Simulation summary

Calculations on near-interfacial V_O in an amorphous La2O3/HfO2 bilayer, both layers amorphous (5.4 Å into the amorphous HfO2 from interface 1, total charge +1, reaction: H in the O vacancy → the vacancy + H on a nearby anion) with HISS (remark: one path at one site in one model; a higher saddle may be missing; not checked against measurements) yield a forward barrier of 3.54 eV and a reverse barrier of 0.78 eV.
With PBEsol ΔSCF on HSE06 geometries, we obtain for an O atom (bonded to 2 Si at 1.64 to 1.65 Å with an angle of 141°; 2.0 Å from the defect's centre; at the Si/SiO2 interface at the channel's lower face) at a Si dangling bond (backed by two Si and one O) with added F (charge 0; 0.2 Å into the amorphous SiO2 from the Si/SiO2 interface at the channel's lower face) in a stack of La-doped HfO2/SiO2 on Si(001) (remark: atoms' shifts narrowly missed their lab check; one small model of the interface) a core-level O 1s binding-energy shift (relative to the mean line inside the amorphous SiO2 on the channel's upper face without the defect) of -1.05 eV, an initial-state part of the O 1s shift (relative to the mean line inside the amorphous SiO2 on the channel's upper face without the defect) of -0.02 eV and a final-state (screening) part of the O 1s shift (relative to the mean line inside the amorphous SiO2 on the channel's upper face without the defect) of -1.03 eV.
With DD-PBE0 on HSE06 geometries, we obtain for a defect pair of Ga-site Sn and interstitial H (Sn(Ga)–H(i)) in gallium mononitride (charge +1, spin 1/2, about Cs symmetry, nucleus: N with 3 Ga at 1.95 to 1.97 Å and 1 Sn at 2.08 Å, 2.08 Å from the atom with the most spin) (remark: this charge is never the stable one) an isotropic ¹⁴N hyperfine coupling a of 35.2 MHz, an axial ¹⁴N hyperfine coupling b (A∥ = a + 2b) of 6.41 MHz, a quadrupole coupling eQVzz/h of ¹⁴N of 0.53 MHz and a net spin on the atom (in its Voronoi cell) of 0.126 electrons.
With r2SCAN, we obtain for an O atom (bonded to 3 Ga; 3.00 Å from the defect) at an O vacancy holding two H (charge 0; as two H on metals; the missing O was bonded to 3 Ga; nearest metals Ga at 1.9 Å, Ga at 2.3 Å, Ga at 2.7 Å, Ga at 3.0 Å and Ga at 3.3 Å) in amorphous indium gallium oxide with an atomic In:Ga ratio of 1:2 (remark: not checked against measurements; a learned potential made the glass; includes a lasting rearrangement of the glass; with the core hole its sign may differ) an initial-state O 1s binding-energy shift (relative to its element's mean in the defect-free film) of 0.09 eV and an initial-state O 1s binding-energy shift (relative to the same atom without the defect) of 0.36 eV.
With PBE0-D3(BJ)//ωB97X-D3(BJ), we obtain for the product complex of the gas-phase ligand exchange Sc(N(CH3)2)3 + Si2H6 → ScH(N(CH3)2)2 + CH3N(CH3)SiH2SiH3 (spin singlet) (remark: not checked against measurements) an enthalpy at 298 K relative to the separated reactants of -60.3 kJ/mol.
With G0W0@ωB97X-D3(BJ)//ωB97X-D3(BJ), we obtain for gaseous Mg(NH2)(NEt2) (name: amido(diethylamido)magnesium) (remark: not checked against measurements) a binding energy of occupied level 20 (counted from the highest, with levels of like energy grouped) of 26.8 eV.
With RPBE//r2SCAN+rVV10, we obtain for the etch step (*Ge)GeCl3 + HF(g) → *GeH + GeCl3F(g) (HF breaking the last Ge-Ge back bond; once the site has reacted with 2 Cl2) on Ge(100)-(2×1), with one Cl on each dimer atom (1.28 nm² cell) (remark: not checked against measurements; includes the strain of a crowded layer; may include the relief of strain in an etched pit) a reaction energy (from the separated reactants to the separated products) of -2.70 eV.
With HSE06 on r2SCAN+rVV10 geometries, we obtain for a polar o-phase (Pca21) ZrO2 (001) film with 6 layers of metal ions and vacuum on both sides (spontaneous polarization along c, (1×2) supercell, 1 O²⁻/53 Å² shifted from the − face to the + face) (remark: not checked against measurements; it may have no barrier to the lower form; only metastable) a surface energy (mean of both faces) of 1.71 J/m2, an energy relative to the bulk monoclinic (P21/c) phase of 537.4 meV per cation and a vacuum level at the polarization's positive face minus that at its negative face of -0.53 eV.
With PBEsol on HSE06 geometries, we obtain for vanadium (V, which isn't a vacancy) on In's site in bixbyite In2O3 (space group Ia-3) (charge +1, spin 1/2, on the In site with 6 O at a mean 2.19 Å, about C2 symmetry, nucleus: V with 6 O at 1.88 to 2.19 Å, part of the defect and with the most spin) (remark: transition-metal guests' couplings missed their lab check; the orbital term is left out, and may be large) an isotropic ⁵¹V hyperfine coupling a of -91.6 MHz and an axial ⁵¹V hyperfine coupling b (A∥ = a + 2b) of -82.9 MHz.
With HSE06, we obtain for Si on As's site next to a vacancy of As in zinc-blende GaAs (space group F-43m) (net spin 1 μB at charge +1 and 0 μB at charge 0) (remark: one charge is never the lowest (negative U); one vibration describes it poorly; from an extrapolated curve; such barriers missed their lab check, and real ones can be far lower) a Marcus capture barrier (hole capture at charge 0) of 0.13 eV.
With r2SCAN, we obtain for vacancy-mediated migration of Ir in gold (space group No. 225) (substituting for Au, as a complex with a vacant Au site) a Bader charge of Ir (at the transition state) of 0.04 e, a magnetic moment of Ir (at the transition state) of 0 μB, a relaxation volume (at the transition state) of -5.7 Å³ and a shortest Ir-Au distance (at the transition state) of 2.67 Å.
Calculations on Zn-site Hf (HfZn) in ordered ZnSe0.25S0.75 (space group No. 215) (ordered phase of the alloy) with HSE06 yield an emission width at 300 K (hole capture at charge +1) of 0.35 eV.
With r2SCAN, we obtain for an O atom (bonded to 1 In and 2 Ga; 3.63 Å from the defect) at interstitial H (charge -1; as H on metal; nearest metals Ga at 1.5 Å, Ga at 1.7 Å, Ga at 2.9 Å, In at 3.0 Å and In at 3.3 Å) in amorphous indium gallium oxide with an atomic In:Ga ratio of 1:1 (remark: not checked against measurements; a learned potential made the glass; usually not the lowest form at this charge; without the cell's charged background, about 0.2 eV higher per unit of positive charge; with the core hole its sign may differ) an initial-state O 1s binding-energy shift (relative to its element's mean in the defect-free film) of -0.10 eV and an initial-state O 1s binding-energy shift (relative to the same atom without the defect) of -0.07 eV.
Calculations on gaseous IrO2Cl (name: chlorodioxoiridium) with G0W0@ωB97X-D3(BJ)//ωB97X-D3(BJ) (remark: not checked against measurements) yield a binding energy of occupied level 13 (counted from the highest, with levels of like energy grouped) of 29.9 eV and a binding energy of occupied level 14 (counted from the highest, with levels of like energy grouped) of 31.4 eV.
Calculations on the surface step SiH3Cl* → SiH3* + Cl* on the Ni termination of δ-Ni2Si(100) (cell axes b < a < c) covered beforehand with 2.9 CH2CHCH2 per nm² (1.05 nm² surface supercell) with harmonic transition-state theory on r2SCAN+rVV10//rev-vdW-DF2 (remark: the same calculation in rev-vdW-DF2 missed its lab check on clean surfaces' barriers; the barrier may be too high, as the path starts above the reactants' lowest state; the layer rearranges into a higher form than its reference, and a lower one may exist; the barrier may be too low, as DFT didn't follow the whole path) yield a log10 of the reaction probability per collision from the gas (300 °C, if the layer doesn't block it) of -1.6.
Calculations on La on Hf's site next to Si on Hf's site in HfSiO4 (space group I41/amd) (in its lowest form at each charge) with DD-r2SCAN (remark: the supercell may bias an open shell's anisotropy; not checked against measurements) yield a slope of the formation energy with tensile biaxial strain in the (001) plane (charge -2, Fermi level at the valence band top) of -452 meV/%, a slope of the formation energy with tensile strain under uniaxial stress along [100] (charge -2, Fermi level at the valence band top, minimum over orientations) of -215 meV/% and a slope of the formation energy with tensile strain under uniaxial stress along [100] (charge -2, Fermi level at the valence band top, maximum over orientations) of -213 meV/%.
With r2SCAN, we obtain for interstitial H in amorphous In-Sn-Zn oxide (In:Sn:Zn = 4:1:1) (charge +1, as a hydroxyl whose O is bonded to Zn at 1.99 Å, In at 2.16 Å, In at 2.31 Å, with the next O 2.01 Å from H) (remark: a learned potential made the glass; this method's wavenumbers just missed their lab check) a harmonic O-H stretch wavenumber of 3509 cm-1, a O-H bond length of 0.976 Å and a Bader charge of H of 0.60 e.
With r2SCAN, we obtain for Rh2Si (space group No. 62) (Co2Si prototype, b < a < c setting, [100] tensile loading, other stresses relaxed to zero) a strain energy (at 1% tensile strain) of 0.3 meV/atom, a strain energy (at 2.5% tensile strain) of 2.1 meV/atom, a strain energy (at 5% tensile strain) of 7.9 meV/atom, a strain energy (at 7.5% tensile strain) of 16.5 meV/atom, a strain energy (at 10% tensile strain) of 27.9 meV/atom and a strain energy (at 12.5% tensile strain) of 42.3 meV/atom.
With r2SCAN+rVV10, we obtain for FE Hf0.5Zr0.5O2(111) (Pca2_1) between (111)-oriented iridium plates with no voltage across them (6 cation planes thick, ordered alloy, fcc Ir strained to fit the film, abrupt single-domain model, polarization counted from cubic fluorite, with 1 O added for each outermost cation at its top interface, polarized toward the top interface) (remark: not checked against measurements) an out-of-plane polarization in the film's middle as a share of the bulk's of 134 %.
With harmonic transition-state theory on rev-vdW-DF2, we obtain for the reaction H2* → 2 H* on Si-terminated C54-TiSi2(111) precovered with 10.3 Cl per nm² (1.36 nm² surface supercell) (remark: this method missed its lab check on clean surfaces' barriers; the surface itself rearranges; the layer rearranges into a lower form than its reference; an adsorbed state may be short-lived; the layer has a lower arrangement that the search missed; the barrier may be far too high, as the path may not begin at the reactant's lowest pose; counts from the reactant's rearranged layer; the top may be too high, as its layer is in a higher form than the reactant's; may include a further rebuilding of the surface) a log10 of the forward rate constant in s⁻¹ (200 °C) of 5.5, a log10 of the forward rate constant in s⁻¹ (300 °C) of 6.2 and a log10 of the forward rate constant in s⁻¹ (400 °C) of 6.7.
Calculations on Sr-W co-doped m-Hf0.5Zr0.5O2 (P21/c), 3.12 cat% Sr and 3.12 cat% W (stress-free, Hf15Zr15SrWO64 SQS supercell, one configuration) with HSE06 (remark: not checked against measurements) yield a mean optical permittivity of 4.42.
With r2SCAN+rVV10 with HSE06 band edges, we obtain for interstitial Si in rhombohedral Bi2Se3 (space group R-3m) (with the pure elements as reservoirs) (remark: a lower state may be missing; not checked against measurements) a formation energy with Fermi level in mid gap of 0.13 eV and a most stable charge with Fermi level in mid gap of 4 e.
With transition-state theory with Eckart tunneling on PW6B95-D3(BJ)//ωB97X-D3(BJ), we obtain for the gas-phase abstraction Rh(EtCp)(cod) + OH → Rh(cyclo[CH2CH2CHCHCH2CHCHCH])(EtCp) + H2O (cod: 1,5-cyclooctadiene) (remark: not checked against measurements) a log10 of the rate constant in cm³ molecule⁻¹ s⁻¹ (100 °C, high-pressure limit) of -12.6, a log10 of the rate constant in cm³ molecule⁻¹ s⁻¹ (200 °C, high-pressure limit) of -12.6, a log10 of the rate constant in cm³ molecule⁻¹ s⁻¹ (300 °C, high-pressure limit) of -12.7 and a log10 of the rate constant in cm³ molecule⁻¹ s⁻¹ (400 °C, high-pressure limit) of -12.6.
With r2SCAN on HSE06 geometries, we obtain for a defect pair of O-site F and Al-site Ge (FO–GeAl) in corundum (aluminum(III) oxide) (charge -1, spin 1/2, about C1 symmetry, nucleus: Ge with 2 O at 1.94 to 1.95 Å, part of the defect and with the most spin) (remark: this charge is never the stable one) a quadrupole coupling eQVzz/h of ⁷³Ge of 145 MHz and a net spin on the atom (in its Voronoi cell) of 0.556 electrons.
Calculations on the 11 O atoms (those within 4 Å of the defect) at interstitial H (charge -1; as H on metal; nearest metals Ga at 1.7 Å, Zn at 1.7 Å, Zn at 2.7 Å, Ga at 3.3 Å and Ga at 3.3 Å) in InGaZnO4 in the amorphous phase with r2SCAN (remark: not checked against measurements; a learned potential made the glass; usually not the lowest form at this charge; includes a lasting rearrangement of the glass; without the cell's charged background, about 0.2 eV higher per unit of positive charge) yield a mean initial-state O 1s binding-energy shift (relative to the same atoms without the defect) of -0.16 eV.
Calculations on layered hexagonal AlN co-doped with 16.7 cat% Zn and 16.7 cat% Hf, held flat (on a wurtzite-phase (0001) template at +3% epitaxial strain, single quasirandom Al32Zn8Hf8N48 supercell) with HSE06 on r2SCAN+rVV10 geometries (remark: not checked against measurements) yield an energy relative to the wurtzite film of 154.4 meV per formula unit.
Calculations on the aqueous cleavage of the In-P bond of InCl2(H2O)-PH2 (a cluster model of InP) by HF (3 further explicit waters, etchant at 1 mol/L, a path on which the metal first binds the new group) with ωB97M-V/SMD//B3LYP-D4 (remark: this method missed its lab check; the metal has fewer neighbors than in many solids, so may react far more easily than its film; the metal may hold too few waters; ωB97M-V's barriers on metals are below measured ones) yield a log10 of the Eyring rate per bond in s⁻¹ (25 °C, 1 mol/L of etchant) of 2.1.
With r2SCAN molecular dynamics, we obtain for one impact of a neutral 35 eV Ar atom on amorphous SiO2 slab bearing 1.4 free OH groups per square nanometer (normally incident, aimed 0.34 Å from O at depth 0.6 Å and 1.46 Å from Si at depth 1.2 Å, substrate temperature 0 K, depths relative to the highest substrate atom, negative above it) (remark: the total energy wasn't well conserved; one trajectory, not a mean; a learned potential made the glass) a kinetic energy of the projectile (at 38.3 fs) of 4.60 eV, a kinetic energy of the projectile (at 51.6 fs) of 4.55 eV, a kinetic energy of the projectile (at 92.1 fs) of 5.06 eV, a kinetic energy of the projectile (at 135.4 fs) of 1.07 eV, a kinetic energy of the projectile (at 216.9 fs) of 0.35 eV and a kinetic energy of the projectile (at 325.6 fs) of 0.49 eV.
With PBE0-D3(BJ)//ωB97X-D3(BJ), we obtain for gas-phase electron-impact dipolar dissociation of MoCl5(C5H5N) to MoCl4(C5H5N)⁺ + Cl⁻ + e⁻ (py: pyridine) (remark: not checked against measurements) a thermochemical threshold energy at 0 K of 6.30 eV.
With r2SCAN molecular dynamics, we obtain for the recoil ejection of Zn from the surface of bare wurtzite ZnO(10-10) (kick along the outward normal to the Zn atom, which has 3 Zn-O bonds to the surface and lies 0.34 Å below the highest atom, 1.34 nm² cell at 0 K, one trajectory after a recoil of 9.847 eV) a rise of the Zn (at 9.73 fs) of 0.52 Å, a rise of the Zn (at 20.5 fs) of 1.05 Å, a rise of the Zn (at 32.82 fs) of 1.59 Å, a rise of the Zn (at 45.03 fs) of 2.03 Å, a rise of the Zn (at 62.19 fs) of 2.55 Å and a rise of the Zn (at 83.18 fs) of 3.06 Å.
Calculations on an ordered monolayer of the phosphonic acid C4H11O3P (R-PO(OH)2 → RPO3H* + ½ H2, R = butyl) on bare Al(111) surface with rev-vdW-DF2 (remark: this kind of calculation missed its lab check) yield a packing density with the lowest energy per molecule (out of 3.63, 4.15 and 4.84) of 4.15 molecules/nm².
With r2SCAN+rVV10, we obtain for SrTiO3(001) (tetragonal, TiO2-terminated), bare before adsorption of 9.9 HCl per nm² (surface unit cell of 1.21 nm²) (remark: a rebuilt layer, which a real surface needn't reach) a mean Bader charge (added Cl bonded to 1 H and 1 Sr) of -0.41 e, a mean Cl-Sr bond length (added Cl bonded to 1 H and 1 Sr) of 3.041 Å and a mean Cl-H bond length (added Cl bonded to 1 H and 1 Sr) of 1.355 Å.